Calculated properties

[r2SCAN+rVV10] free-standing (011) slab of polar orthorhombic (Pca21) Hf0.5Zr0.5O2 with 8 cation layers, polar axis along c, alternating Hf and Zr planes, 4 H2O adsorbed on each surface and 1 H⁺ transferred from the positive to the negative surface per 37 Å² cell (remark: not checked against measurements): Δd_1,2/d_bulk (cation layers counted from the positive-polarization face) = -7.8 %, Δd_2,3/d_bulk (cation layers counted from the positive-polarization face) = 3.4 %, Δd_3,4/d_bulk (cation layers counted from the positive-polarization face) = -1.2 %, Δd_4,5/d_bulk (cation layers counted from the positive-polarization face) = 0.8 %, Δd_5,6/d_bulk (cation layers counted from the positive-polarization face) = -0.6 %, Δd_6,7/d_bulk (cation layers counted from the positive-polarization face) = 1.3 %
[r2SCAN+rVV10] a free-standing (211) film of 5 cation layers cut from antipolar orthorhombic (Pbca) HfO2, indexed on a 10.0 × 5.2 × 5.0 Å cell, with 8 H2O taken up on each face per 89 Å² cell (remark: not checked against measurements): expansion (+) or contraction (−) of the 1–2 cation layer spacing relative to bulk (numbering starts at the outermost layer, both faces averaged) = -0.1 %, expansion (+) or contraction (−) of the 2–3 cation layer spacing relative to bulk (numbering starts at the outermost layer, both faces averaged) = 0.1 %